| crystal | method | remark | site-to-site standard deviation of the lowest single-hop migration barrier of F in charge state -1 [eV] |
|---|---|---|---|
| F at an interstitial site in amorphous In-Ga-Zn oxide (In:Ga:Zn = 10:1:1 at. ratio) | DFT (r2SCAN) | a learned potential made the glass; not checked against measurements; a lower hop is often missed; one hop doesn't show how mobile it is; the sites that gave a value needn't be typical | 0.49 |